PdFeSc2C in P4/mmm, No. 123 by r²SCAN → C11 245 GPa, C12 62.3 GPa, C13 53.3 GPa, C33 321 GPa, C44 42.2 GPa, C66 53.5 GPa
Si2CN4 in Aea2, No. 41 by r²SCAN (remark: elastically unstable) → C44 -8.0 GPa, C55 88.2 GPa, C66 -8.0 GPa
C16H11ClOSe in P-1, No. 2 by r2SCAN+rVV10 → C44 7.9 GPa, C55 4.6 GPa, C66 6.5 GPa, C14 2.2 GPa, C15 -1.1 GPa, C16 -2.3 GPa
LiPO3 in P2_1/c, No. 14 by r²SCAN → C44 7.3 GPa, C55 31.5 GPa, C66 13.7 GPa, C15 -5.2 GPa, C25 -1.2 GPa, C35 -0.7 GPa
C8H6Cl2O2 in P-1, No. 2 by r2SCAN+rVV10 → C11 20.3 GPa, C12 5.4 GPa, C13 8.8 GPa, C22 28.9 GPa, C23 7.2 GPa, C33 31.5 GPa
Al12PdSc4 in Im-3m, No. 229 by r²SCAN → C11 186 GPa, C12 52.3 GPa, C44 66.8 GPa
La2NiPd in P21/m by r²SCAN → C46 3.3 GPa
LaPO4 in P6_222, No. 180 by r²SCAN → C11 155 GPa, C12 58.8 GPa, C13 59.6 GPa, C33 225 GPa, C44 35.5 GPa
Al2Zr3 in P4_2/mnm, No. 136 by r²SCAN → C11 194 GPa, C12 64.8 GPa, C13 79.4 GPa, C33 165 GPa, C44 84.3 GPa, C66 74.2 GPa
NiY4SeS2 in P2/m, No. 10 by r²SCAN → C11 133 GPa, C12 47.1 GPa, C13 54.2 GPa, C22 145 GPa, C23 57.1 GPa, C33 126 GPa
SbAsTe3 in Pnma, No. 62 by r2SCAN+rVV10 → C11 39.5 GPa, C12 22.3 GPa, C13 25.8 GPa, C22 70.9 GPa, C23 14.2 GPa, C33 25.9 GPa
GaPdHf2 in Amm2, No. 38 by r²SCAN → C11 218 GPa, C12 120 GPa, C13 118 GPa, C22 167 GPa, C23 115 GPa, C33 229 GPa
Ca2In8Bi in P4/mmm by r²SCAN → C11 56.6 GPa, C12 23.2 GPa, C13 35.4 GPa, C33 64.0 GPa, C44 13.1 GPa, C66 20.0 GPa
Hf3C2N in P-3m1, No. 164 by r²SCAN → C11 527 GPa, C12 122 GPa, C13 123 GPa, C33 514 GPa, C44 202 GPa, C14 3.3 GPa
Ca8In2Sn in C2/m by r²SCAN → C11 45.4 GPa, C12 14.1 GPa, C13 14.3 GPa, C22 60.2 GPa, C23 19.8 GPa, C33 50.8 GPa
CsMnF4 in P4/n by r2SCAN+U → C11 83.6 GPa, C12 27.7 GPa, C13 21.4 GPa, C33 67.8 GPa, C44 16.6 GPa, C66 15.2 GPa